DFT results

When KMnVF₆ (P312) is calculated with DFT (PBEsol), the mean atomic volume is 15.9 Å3/atom. When VCr3Mo2Ge2 (C2) is calculated with DFT (r2SCAN), the mean atomic volume is 13.1 Å3/atom. We ran DFT (PBEsol) on AuCu₂NiSn₂ (C2/m) and found that its mean atomic volume is 16.0 Å3/atom. When Hf₄Mn (I4/m) is calculated with DFT (r2SCAN), the mean atomic volume is 19.7 Å3/atom. We ran r²SCAN+SOC on Ta₄GaTe₂Se₂S₄ (Imm2) and found that its mean atomic volume is 23.0 Å3/atom. When Ba3Sn2 (P43212) is calculated with DFT (PBEsol), the mean atomic volume is 38.3 Å3/atom. We ran PET-OMat-S (machine-learned potential) on Pb₂SeTe (Pmmn) and found that its mean atomic volume is 32.7 Å3/atom. We ran DFT (r2SCAN) on HfZrTi₂Ge₂ (Fmm2) and found that its mean atomic volume is 17.9 Å3/atom. When NbRhPtCu (I-4m2) is calculated with DFT (PBEsol), the mean atomic volume is 14.2 Å3/atom. We ran PET-OMat-S (machine-learned potential) on Ba₄Si₂Te₇S (Pm) and found that its mean atomic volume is 38.7 Å3/atom. When Pb₆S₅ (C2/m) is calculated with DFT (r2SCAN), the mean atomic volume is 27.8 Å3/atom. We ran r²SCAN+rVV10 on V4Cr5 (I4/mmm) and found that its mean atomic volume is 12.0 Å3/atom.